Simulation summary

| Formula | Space group | Functional | Result |
|---|---|---|---|
| VNiAl2 | P4/mmm | r²SCAN | first-neighbor distance r(Ni–Al) 2.60 Å; first-neighbor distance r(V–Al) 2.60 Å |
| Zn3In2O6 | P1 | r²SCAN | m*_DOS (electrons) 0.20 m_0; Nc at 300 K 2.2e+18 per cm³; energy separation to the next conduction band 1.35 eV; hole effective mass 2.1 m_0; density-of-states mass md* for holes 3.9 m_0; VB effective density of states at 300 K 1.9e+20 per cm³ |